Computed values

(0001)-oriented β-Si3N4 with 6.0 NH2 and 6.0 NH surface species per nm², band of the Si-N stretch of NH2 bonded to Hf and Si (4 modes per cell) at the reacting site after the step N-H* + HfCl4 → N-HfCl3* + HCl, 1.5 nm² surface cell / r²SCAN+rVV10 (remark: such values missed their lab check in r2SCAN+rVV10; the product may have lower forms) / harmonic wavenumber of the lowest mode in the band: 770 cm^-1 / highest harmonic frequency in the band: 841 cm^-1 / vibrational wavenumber (harmonic, probing field normal to the surface): 829 cm^-1 / harmonic frequency for in-plane polarization: 796 cm^-1
(101) surface of α-cristobalite SiO2 with 4.9 Q³ silanols/nm², band of the symmetric C-H stretch of CH3 bonded to N (4 modes per cell) at the reacting site after the step O-SiMe3* + ZrCp(NMe2)3 → O-Zr(C5H5)(NMe2)2* + SiMe3(NMe2) (earlier: SiMe3(NMe2) binds at O-H and loses NMe2 as HNMe2), 1.6 nm² surface cell / r²SCAN+rVV10 (remark: such values missed their lab check in r2SCAN+rVV10; the product may have lower forms) / harmonic wavenumber of the lowest mode in the band: 2944 cm^-1 / highest harmonic frequency in the band: 2952 cm^-1
AlN(10-10) surface with each top-layer Al capped by one OH and each top-layer N by one H, band of the antisymmetric C-H stretch of CH3 bonded to N (the higher in wavenumber of 2 such; 5 modes per cell) at the reacting site after the step O-H* + Hf(NMe2)4 → O-Hf(NMe2)3* + HNMe2, 0.9 nm² surface cell / r²SCAN+rVV10 (remark: noisy force constants; the product may have lower forms) / harmonic wavenumber of the lowest mode in the band: 3030 cm^-1 / highest harmonic frequency in the band: 3072 cm^-1 / vibrational wavenumber (harmonic, probing field normal to the surface): 3032 cm^-1 / harmonic frequency for in-plane polarization: 3056 cm^-1
H-terminated Si(110) (apart from the reaction site), band of the bend of SiH bonded to three Si (4 modes per cell) beside the reacting site before the step SiH2Cl2(g) → SiH2Cl* + Cl* (at two bonded surface atoms (bare Ge and bare Ge)), 1.3 nm² surface cell / r²SCAN+rVV10 / harmonic wavenumber of the lowest mode in the band: 618 cm^-1 / highest harmonic frequency in the band: 635 cm^-1